Grüneisen parameter at 300 K: calculated and measured

quartz (SiO2) (P3221)
- calculated, DFT-PBEsol: 0.665
- calculated, PET-OMAD-S (machine-learned potential): 0.286
- calculated, DFT-r2SCAN: 0.629
- experiment: 0.71 (quartz, 298 K)
- experiment: 0.68 (quartz)
- experiment: 0.653 (quartz, from expansion, bulk sound velocity and Cp at atmospheric pressure)

zinc-blende ZnSe
- calculated, DFT-PBEsol: 0.809
- calculated, PET-OMAD-S (machine-learned potential): 0.743
- calculated, r2SCAN, quasi-harmonic to first order: 0.88
- calculated, DFT (LDA): 0.776
- calculated, PBEsol, quasi-harmonic to first order: 0.82
- calculated, DFT-r2SCAN: 0.88
- calculated, DFT-PBE: 0.885
- calculated, r2SCAN+rVV10, quasi-harmonic to first order: 0.83
- experiment: 0 (zincblende, low-temperature limit, from thermal expansion)

Pb (Fm-3m)
- calculated, DFT-r2SCAN: 3.046
- calculated, DFT-PBE: 2.442
- calculated, DFT (LDA): 2.443
- calculated, DFT-PBEsol: 2.359
- calculated, PET-OMAD-S (machine-learned potential): 2.679
- experiment: 2.73 (fcc)

forsterite (Mg2SiO4) (Pnma)
- calculated, DFT-r2SCAN: 1.3
- calculated, r2SCAN, quasi-harmonic to first order: 1.26
- experiment: 1.16 (thermodynamic gamma)
- experiment: 1.2 (α (olivine), 350 to 700 K, mean over range, from heat capacity, expansion, volume and bulk modulus)
- experiment: 1.154 (298 K)
- experiment: 1.29 (300 K)